According to r2SCAN meta-GGA, La$_7$Ca [Fm$\bar{3}$m] has an enthalpy of formation of 0.0 eV/atom.

At the r2SCAN+U level, Np$_3$BaCs$_4$O$_{12}$ [Im$\bar{3}$m] shows an enthalpy of formation of -2.8 eV/atom.

According to r2SCAN+rVV10, In$_2$Zn$_2$HgI$_6$ [P$\bar{1}$] has an enthalpy of formation of -0.5 eV/atom.

According to r2SCAN meta-GGA, CoTa$_2$As [Amm2] has an enthalpy of formation of -0.3 eV/atom.

According to r2SCAN+rVV10, Bi$_2$AcLi$_2$Na [P$\bar{3}$m1] has an enthalpy of formation of -0.9 eV/atom.

At the r2SCAN meta-GGA level, Zn$_3$IrNi$_4$ [Pmma] shows an enthalpy of formation of -0.1 eV/atom.

According to r2SCAN meta-GGA, PtCrTi$_2$ [Fm$\bar{3}$m] has an enthalpy of formation of -0.5 eV/atom.

According to r2SCAN meta-GGA, Ga$_2$PtRh$_3$ [Pmc2$_1$] has an enthalpy of formation of -0.5 eV/atom.